DFT results

Calculations on a sheet of BiSbSeTe2 (-1% biaxial strain in its plane) with SCAN yield an ionization potential of 5.3 eV.